PtCuAl4 (space group R-3m), neutral point defect v_Al (10-fold site), relative to the pure elements, supercell of 24 atoms; r2SCAN+SOC (remark: doubtful: it includes the strain energy of another functional's geometry); E_f: 2.33 eV
(100) La2PtAlSi2 surface (space group Imm2), film thickness 8.5 Å; GGA-PBE; surface formation energy: 1.21 J/m²
BaAg2S2 (space group C2/m), As substituting for S, under -3% of biaxial strain in the (10-10) plane, 8.33% As; GGA-PBEsol; lattice parameter along the a axis: 7.700 Å; unit-cell edge length b: 4.185 Å; c-axis length: 6.933 Å; mean distance between the dopant and its 4 nearest neighbours: 2.576 Å; relative variation of the volume per atom: 0.502 %
Nb3W3C5 (space group Cm); GGA-PBEsol; N(E) within ~0.4 eV of EF: 0.419 states/eV per atom
(110) thortveitite-type indium disilicate surface, film thickness 10.4 Å; HSE06@PBE; electron affinity (EA): 4.53 eV
Sb2S3 (space group R-3m), sheet, 2 layers; SevenNet-l3i5+D3(BJ) (machine-learned potential); cleavage energy Ecl: 0.44 J/m²
K2NbBiO6 (space group Fm-3m); GGA-PBE; theoretical max. energy gap near EF: 0.921 eV; theoretical HOMO-LUMO gap: 0.159 eV
RuIr2NiSi8 (space group Pmmm); GGA-PBEsol; formation energy per atom: -0.49 eV/atom
rhombohedral germanium monoselenide, atomically thin sheet, 5-layer stack; DFT-LDA; cleavage energy Ecl: 1.15 J/m²
(100) Ti2Mo2CN surface (space group I-4m2), film thickness 4.2 Å; GGA-PBEsol; surface formation energy: 2.09 J/m²
beta-Y2Si2O7 (space group C2/m), Ge substituting for Si, 1 in 6; PET-OMat-S (machine-learned potential); ΔE_sub: 3.56 eV
IrCo (space group C2/m); GGA-PBEsol; lattice parameter along the a axis: 8.590 Å; unit-cell edge length b: 2.634 Å; c-axis length: 4.389 Å; density: 17.09 g/cc; nearest-neighbor distance averaged over all atoms: 2.520 Å; β (conventional cell): 100.7 degrees
rhombohedral Sb (space group R-3m), (11-20) surface, 8.8 Å film; DFT-LDA (remark: doubtful: it includes the strain energy of another functional's geometry); surface formation energy: 0.57 J/m²
Zn5SeTe4 (space group R3m), Au substituting for Zn (site 1 of 5), 1 in 20; GGA-PBEsol; lattice parameter along the a axis: 4.226 Å; c-axis length: 52.06 Å; mean distance between the dopant and its 4 nearest neighbours: 2.672 Å; relative variation of the volume per atom: 0.176 %
CrSBr (chromium sulfur bromide) (space group Pmmn), atomically thin sheet, 2-layer stack; r2SCAN meta-GGA; highest spin moment of any atom: 3.051 μB
Cs2NaBiF6 (space group P4/mmm), neutral point defect Bi_i, relative to the pure elements, supercell of 30 atoms; GGA-PBEsol; E_f: 4.78 eV
WMoSe4 (space group P-1), point defect Sb_Mo, 1 of 4 replaced; PBE+D3(BJ); ΔE_sub: 4.73 eV
InAlAs2 (space group P-3m1); r2SCAN meta-GGA; lattice parameter along the a axis: 3.866 Å; c-axis length: 6.399 Å
D019 Ti3In (space group P6_3/mmc), point defect Ag_In, 1 of 6 replaced; GGA-PBEsol; lattice parameter along the a axis: 5.805 Å; c-axis length: 4.741 Å; mean distance between the dopant and its 12 nearest neighbours: 2.898 Å; relative variation of the volume per atom: -0.815 %
(001) epsilon-bismuth(III) oxide surface (space group Pccn), film thickness 8.4 Å; GGA-PBEsol; nearest-neighbor distance averaged over all atoms: 2.108 Å; slab thickness between the outermost nuclei: 7.764 Å; minimum distance between any two atoms: 2.054 Å
HfTiC2 (space group P4/mmm), point defect B_C (next to 2 Hf and 4 Ti), 1 of 16 replaced; GGA-PBEsol; ΔE_sub: 0.93 eV
(100) TiNiSi2 surface (space group Pmn2_1), film thickness 5.7 Å; GGA-PBE; vacuum work function: 4.42 eV
(11-20) WCr2P3 surface (space group P-6m2), film thickness 4.7 Å; GGA-PBEsol (remark: doubtful); nearest-neighbor distance averaged over all atoms: 2.244 Å; slab thickness between the outermost nuclei: 3.622 Å; minimum distance between any two atoms: 2.016 Å
MgAgSb (space group F-43m), (110) surface, 9.2 Å film; GGA-PBEsol; nearest-neighbor distance averaged over all atoms: 2.744 Å; slab thickness between the outermost nuclei: 6.995 Å; minimum distance between any two atoms: 2.659 Å
NaLiBa2H6 (space group I4/mmm); GGA-PBE; atomic volume: 14.1 Å³ per atom
BAl3N4 (space group P-43m), point defect Co_B, 1 of 4 replaced; HSEsol; theoretical HOMO-LUMO gap: 1.235 eV; highest spin moment of any atom: 2.870 μB
HfZrN2 (space group P4/nmm); rSCAN; N(E) within ~0.4 eV of EF: 0.295 states/eV per atom
Na4SeSO8 (space group F222), Cl substituting for O (4-fold site), 1 in 16; r2SCAN+D3(BJ)-ATM (remark: doubtful: it includes the strain energy of another functional's geometry); ΔE_sub: 1.63 eV
GeSi3C3Sn (space group Cm); DFT-LDA; theoretical energy gap: 0.00 eV
(010) ZnSiPAs surface (space group Cc), film thickness 11.6 Å; AM05; electron affinity (EA): 4.39 eV
YSc3AlN5 (space group R3m), neutral point defect v_N (site 3 of 5), relative to the pure elements, supercell of 30 atoms; GGA-PBE; E_f: 2.61 eV
(10-10) wurtzite boron nitride surface, film thickness 11.0 Å; non-SCC DFTB+LJ (tight binding); surface formation energy: 1.16 J/m²